First-principles data

formula & space group & functional & result \\
\hline
LiMgCdInTe4 & I-4 & HSE & enthalpy of formation -0.8 eV/atom \\
CoAgGe & I4/mmm & r²SCAN & enthalpy of formation 0.2 eV/atom \\
rhombohedral Be$_6$C$_2$MgN$_2$ & R-3m, #166 & HSE & calculated electronic band gap 2.5 eV \\
monoclinic CrO$_8$V$_3$ & C2, #5 & r²SCAN+U & enthalpy of formation -2.4 eV/atom \\